Q: What does r2SCAN give for an O atom (bonded to 1 Ga and 2 Zn; 3.89 Å from the defect) at interstitial H (charge -1; as a hydroxyl; nearest metals Zn at 2.5 Å, Ga at 2.5 Å, Zn at 2.6 Å, Ga at 2.7 Å and Zn at 2.8 Å) in a-In–Ga–Zn–O with cation ratio In:Ga:Zn = 1:1:2 (remark: such values missed their lab check; a learned potential made the glass; metals trap two of the electrons, and in HSE06 such forms are almost never as stable as charge +1; includes a lasting rearrangement of the glass)?
A: The quadrupole coupling C_Q of ¹⁷O is 4.24 MHz and the field-gradient asymmetry η is 0.84.

Q: What does r2SCAN on r2SCAN+rVV10 geometries give for a surface O atom (bonded to Ge, and to Ti of the adsorbate; level with the adsorbate-free surface's top heavy atom) beside the adsorbed product of the step O-H* + Ti(NMe2)4 → O-Ti(NMe2)3* + HNMe2 on Ge(100)-(2×1), with one OH and one H on each dimer, and every OH on the same side of the row (coverage 0.78 per nm²) (remark: the product may have lower forms)?
A: The Bader charge of O (ground state) is -1.23 e and the Bader charge of O (with the core hole, counting its charge) is -0.76 e.

Q: What does DD-PBE0 on HSE06 geometries give for a missing O atom paired with a substitutional Al impurity at the Si site in zircon-type ZrSiO4 (charge 0, spin 1/2, about Cs symmetry, nucleus: Al with 3 O at 1.71 to 1.72 Å, part of the defect and with the most spin) (remark: the isotropic part lacks core polarization)?
A: The isotropic ²⁷Al hyperfine coupling a is 288 MHz and the axial ²⁷Al hyperfine coupling b (A∥ = a + 2b) is 25.1 MHz.

Q: What does PBEsol ΔSCF on r2SCAN geometries give for a substitutional Au impurity at the Si site in β-trisilicon tetranitride (charge -3, atom: N with 2 Si at 1.67 to 1.71 Å and 1 Au at 2.05 Å, 2.1 Å from the defect) (remark: such values missed their lab check)?
A: The core-level N 1s binding-energy shift (relative to the same site in the perfect crystal) is -2.60 eV and the core-level N 1s binding-energy shift (relative to the mean over N's sites in the perfect crystal) is -2.51 eV.

Task: estimate the TASK on r2SCAN geometries result for Te-doped AlN (P63mc, 6.25% of N sites substituted, 3.0×10²¹ cm⁻³) (periodic charge-neutral doping, pristine r2SCAN lattice constants, SOC not included) (remark: not checked against measurements; the structure may be peculiar to so small a cell).
Answer: mean energy of the majority-spin Te p level in the valence band (above the valence band edge) -0.11 eV, bottom of the majority-spin Te p level in the valence band (above the valence band edge) -0.66 eV, top of the majority-spin Te p level in the valence band (above the valence band edge) 0.23 eV, filling of the majority-spin Te p level in the valence band 100 % and share on Te of the majority-spin Te p level in the valence band 41 %

Task: estimate the r2SCAN result for an O atom (bonded to 2 Ga and 1 Zn; 2.99 Å from the defect) at an O vacancy (charge +2; the missing O was bonded to 1 Ga and 2 Zn; nearest metals Zn at 2.3 Å, Zn at 2.4 Å, Zn at 2.9 Å, Ga at 3.0 Å and Ga at 3.1 Å) in amorphous In-Ga-Zn oxide (In:Ga:Zn = 1:3:6) (remark: such values missed their lab check; a learned potential made the glass; includes a lasting rearrangement of the glass).
Answer: quadrupole coupling C_Q of ¹⁷O 4.68 MHz and field-gradient asymmetry η 0.07

Task: estimate the ωB97M-V/SMD//B3LYP-D4 result for HF2⁻-mediated Si–N bond breaking in the Si(NH2)2(OH)-NHSiH3 cluster model of silicon nitride in water (without additional explicit water molecules, etchant 1 mol L⁻¹, associative route) (remark: this method missed its lab check; in ωB97M-V/SMD it lies below a neighboring minimum, so is no barrier from that side; with so few waters the separated reactants lie too high, so the etchant seems too reactive).
Answer: Gibbs energy of the third transition state relative to the separated reactants (Si-N breaks, 25 °C) 14.2 kJ/mol

Q: What does rev-vdW-DF2 give for the reaction NiCp(NO)* → Ni(cyclo[CCHCHCHCH])(NO)* + H* on Ni-terminated δ-Ni2Si(100) (axes b < a < c) precovered with 22.9 Ni per nm² (cell cross-section 1.05 nm^2) (remark: this method missed its lab check on clean surfaces' barriers; the program warned about an electronic state)?
A: The activation barrier from the adsorbed reactant is 0.85 eV, the energy of the transition state relative to the gas-phase reactant is -2.93 eV and the energy of the transition state less that on the clean surface, both relative to the gas is -1.07 eV.

Q: What does r2SCAN+rVV10 give for the band of the Zn-O stretch of OH bonded to Zn (one mode per cell) at the reacting site after the step O-H* + HfCl4 → O-HfCl3* + HCl on hydroxylated wurtzite ZnO(0001), with 5.6 bridging OH per nm² (1.1 nm² cell) (remark: the slab has an unscreened polarization field; the product may have lower forms)?
A: The mean length of the stretching bonds is 1.917 Å and the Cartesian force constant between the bond's two atoms (along the bond) is 9.4 eV/Å².

Task: estimate the r2SCAN result for an O atom (bonded to 2 In and 2 Zn; 3.14 Å from the defect) at an O vacancy holding one H (charge +1; as H on metal; the missing O was bonded to 4 In; nearest metals In at 1.9 Å, In at 2.1 Å, In at 2.4 Å, In at 2.6 Å and In at 3.3 Å) in a-In-Zn-O (cation ratio In:Zn = 2:1) (remark: not checked against measurements; a learned potential made the glass; without the cell's charged background, about 0.2 eV higher per unit of positive charge; with the core hole its sign may differ).
Answer: initial-state O 1s binding-energy shift (relative to its element's mean in the defect-free film) -0.32 eV and initial-state O 1s binding-energy shift (relative to the same atom without the defect) 0.05 eV

Q: What does HSE06 give for a substitutional vanadium impurity at the Al site in luzonite Ga0.75Al0.25As (P-43m) (alloy with an ordered atomic arrangement) (remark: this method missed its lab check on levels)?
A: The emission width at 300 K (hole capture at charge -1) is 0.23 eV.

Task: estimate the HSE06 result for a substitutional Sc impurity at the Hf site paired with a substitutional S impurity at the O site in baddeleyite-type hafnium(IV) oxide (charge 0, spin 1/2, on the O site with 3 Hf at a mean 2.08 Å, about C1 symmetry, nucleus: O with 3 Hf at 2.07 to 2.13 Å, 2.62 Å from the atom with the most spin) (remark: this charge is never the stable one).
Answer: net p spin on the atom (in its PAW sphere) 0.018 electrons